interstitial B at the Σ3 (111)[1-10] symmetric tilt grain boundary in fluorite NiSi2, A = 0.88 nm² per solute by GGA-PBEsol (remark: not checked against measurements) -> Rice-Wang embrittlement energy per solute atom, signed negative for embrittlers and positive for cohesion enhancers, solute at its lowest-energy site on either fracture surface 1.41 eV
fluorine interstitial impurity at the Σ3 (111)[11̄0] symmetric tilt grain boundary of CsCl-type IrAl, A = 0.62 nm² per solute by RPBE (remark: not checked against measurements; the fracture surfaces are metastable) -> Rice-Wang embrittlement energy per solute atom, signed negative for embrittlers and positive for cohesion enhancers, solute at its lowest-energy site on either fracture surface -3.13 eV
Ag_Ni at the Σ3 (112)[11̄0] STGB in CsCl-type NiAl, A = 0.80 nm² per solute by r²SCAN (remark: not checked against measurements) -> Rice-Wang embrittlement energy per solute atom, signed negative for embrittlers and positive for cohesion enhancers, solute at its lowest-energy site on either fracture surface -1.14 eV, change in the Griffith work of interfacial separation due to the solute (most stable site on either fracture surface) -0.23 J m-2, surface binding energy of the solute with respect to a substitutional site in bulk NiAl, most stable site on either fracture surface, negative for binding -1.49 eV
N at the Rh Σ3 (111)[11̄0] symmetric tilt GB (fcc), A = 0.75 nm² per solute by r²SCAN (remark: only its sign was checked against measurements; the host has moments that may be an artifact) -> Rice-Wang embrittlement energy per solute atom, signed negative for embrittlers and positive for cohesion enhancers, solute at its lowest-energy site on either fracture surface -2.21 eV, change in the Griffith work of interfacial separation due to the solute (most stable site on either fracture surface) -0.47 J m-2
S substituting for Al at the coincidence interface of Al₃Sc(111) with Ti-terminated TiN(111), one solute per 0.87 nm² of interface, lattice-matched at 1:4 surface cells with a 0° twist, mismatch strain of -3.4% and -3.4% taken up by TiN by RPBE (remark: the same calculation in r2SCAN missed its lab check; an idealized interface, with no sites tried inside the TiN; the conductor would break within itself first) -> solute-induced change in the work of separation per solute atom in the Rice-Wang model, solute on the TiN side after fracture (negative = embrittling) -2.16 eV
Ru segregant at the Ti-terminated Mo(110)/TiN(111) coincidence interface, one solute per 0.98 nm² of interface, lattice-matched at 14:13 surface cells with a 0.8° twist, mismatch strain of 0.2% and -2.7% taken up by TiN by GGA-PBEsol (remark: the same calculation in r2SCAN missed its lab check; an idealized interface, with no sites tried inside the TiN) -> solute-induced change in the work of separation per solute atom in the Rice-Wang model, solute on the TiN side after fracture (negative = embrittling) 0.38 eV
O at the Σ5 (001) twist grain boundary in bcc Mo, one solute atom per 0.99 nm² by RPBE (remark: only its sign in r2SCAN was checked against measurements) -> Rice-Wang change in work of separation per solute atom, solute left in its as-cleaved position (negative if embrittling) -1.16 eV
Cl substituting for Si at the coincidence interface of Si-terminated CoSi2(111) with Si-terminated 3C-SiC(111), one solute atom per 1.10 nm², matched at 9:13 surface cells, rotated by 13.9°, SiC strained by 1.5% and 1.5% by RPBE (remark: the same calculation in r2SCAN missed its lab check; an idealized interface, with no sites tried inside the SiC) -> solute-induced change in the work of separation per solute atom in the Rice-Wang model, solute on the CoSi₂ side after fracture (negative = embrittling) -1.94 eV